Computed values

| formula | system | theory | remark | result |
|---|---|---|---|---|
| otherwise clean Si(001)-2×1 | reaction H* + H* → H2(g) (recombinative desorption) at the two atoms of one dimer (Si-H and Si-H), 2.36 nm² cell | HSE06-D3(BJ)//r²SCAN+rVV10 | r2SCAN+rVV10 missed its lab check on barriers | activation barrier 2.43 eV; reverse barrier (from the adsorbed products) 0.49 eV |
| adsorbed CoH(PF2)(PF3) on Al/Co-terminated CoAl(110) | - | RPBE//rev-vdW-DF2 | the same calculation in rev-vdW-DF2 missed its lab check | formation energy (against Co(s), HF(g), PH3(g) and H2(g)) -3.66 eV |
| 180° ferroelectric domain wall lying in the (31-40) plane of wurtzite CdS | stepped IDB* (a kink each 3½ cells), propagating through movement of those kinks, under +3% c-plane biaxial strain | PBEsol | not checked against measurements | wall energy 88.2 mJ/m²; barrier for the whole wall to move one step 35.1 mJ/m²; change in polarization across the wall 96.1 μC/cm² |
| a-InZnO (In:Zn = 1:5) | Zn atom (neighbours O at 1.90, 1.91 and 1.93 Å; nearest metal Zn at 3.09 Å; 2.34 Å from the defect) at an O vacancy (charge +2; the missing O was bonded to 4 Zn; nearest metals Zn at 1.9 Å, Zn at 2.3 Å, Zn at 2.3 Å, Zn at 2.6 Å and Zn at 3.1 Å) | HSE06 on r²SCAN geometries | such values missed their lab check; a learned potential made the glass | quadrupole coupling C_Q of ⁶⁷Zn 52.2 MHz; field-gradient asymmetry η 0.29 |
| gas-phase dissociative ionization e⁻ + ZnH(iPr) → Zn(iPr) + H⁺ + 2 e⁻ | - | B2GP-PLYP-D3(BJ)//ωB97X-D3(BJ) | not checked against measurements | thermochemical threshold energy at 0 K 16.71 eV |
| AlN(10-10), with one NH2 on each top Al and one H on each top N | reaction N-H* + SiMe3(NMe2) → N-SiMe3* + HNMe2 (first ligand exchange), 0.93 nm² cell | r²SCAN+rVV10 | - | zero-point correction to the activation barrier (from the adsorbed state) -0.10 eV; zero-point correction to the transition-state energy (relative to the separated reactants) -0.09 eV; zero-point correction to the adsorption energy before reaction 0.01 eV; zero-point correction to the reaction energy (from the separated reactants to the separated products) 0.04 eV |
| gas-phase reaction SiF3(OH) → SiF2(OH) + F | - | a collision-limit estimate on ωB97M(2)//PBE0-D3(BJ) | not checked against measurements | log10 of an upper bound on the high-pressure rate constant in s⁻¹ (200 °C) -56.9; log10 of an upper bound on the high-pressure rate constant in s⁻¹ (300 °C) -43.9; log10 of an upper bound on the high-pressure rate constant in s⁻¹ (400 °C) -34.7 |
| polar orthorhombic (Pca21) HfO2 with In on 12.5% of the cation sites and Nb on 12.5% of the cation sites | stress-free, one quasi-random Hf24In4Nb4O64 cell, uniform polarization reversal with oxygen crossing the cation planes, through Pbcm | r²SCAN+rVV10 | this method missed its lab check; real films switch at far lower fields | intrinsic coercive field from the path's steepest slope (forward) 17.4 MV/cm; intrinsic coercive field from the path's steepest slope (backward) 16.2 MV/cm |
| H2 adsorbed on hydroxylated monoclinic HfO2(-111), with 2.3 terminal OH, 2.3 bridging OH and 2.3 H2O per nm² | adsorbed without dissociation, 0.76/nm² | r²SCAN+rVV10 | - | deformation energy of the surface 0.01 eV; deformation energy of the adsorbate 0.00 eV; interaction energy of the deformed adsorbate and surface -0.16 eV; nonlocal dispersion term of the adsorption energy -0.06 eV; zero-point energy change on adsorption 0.10 eV; highest harmonic wavenumber of the adsorbate 4260 cm-1 |
| the reaction Ir(acac)2* + H* → Ir(acac)* + Hacac* on Ir(211) | Hacac: acetylacetone (enol), acac: acetylacetonate | rev-vdW-DF2 | this method puts whole depositions too far uphill | reaction energy (each species adsorbed separately) 0.15 eV |
| bare W(110) | reaction Si2Cl6 → Si2Cl5* + Cl*, 1.13 nm² cell | r²SCAN+rVV10 | not checked against measurements | reaction energy (from the separated reactants to the adsorbed products) -3.98 eV |
| amorphous Al2O3 film surface with an areal OH density of 7.2/nm² | full inhibitor layer of hexanethiol (bound by HexSH + OH* → C6H13S* + H2O), surface cell area 1.11 nm², 4.5 molecules nm⁻² | r²SCAN+rVV10 | one patch of a glass that a learned potential made; the slab has a lower form | diameter of the widest opening once the most weakly held molecule is removed 1.6 Å; fraction of the surface covered by the molecules' van der Waals spheres 1; diameter of the widest opening 0.3 Å; mean height of the molecules' top atoms above the surface 7.0 Å |